First-principles data

PBE0 predicts that Ba$_2$SrTi$_3$O$_9$ (space group #25) (uniaxially strained by +2% along [010], zero transverse strain) has a calculated energy gap of 3.99 eV.
DFT (LDA) gives Zn$_2$PBr (space group #187) a D(E) averaged from about 0.2 eV below to about 0.2 eV above E$_F$ of 0.147 states/eV per atom, a Fermi velocity averaged over the Fermi surface of 3.491 10⁵ m/s, an elastic tensor component C$_{11}$ of 75.00 GPa, an elastic tensor component C$_{12}$ of 81.82 GPa, an elastic tensor component C$_{13}$ of 35.03 GPa and an elastic tensor component C$_{33}$ of 123.4 GPa.